PtNb2Te6 [C2/m]
functional: r2SCAN+rVV10
density of states N(E) averaged over approximately EF ± 0.2 eV: 0.253 states/eV per atom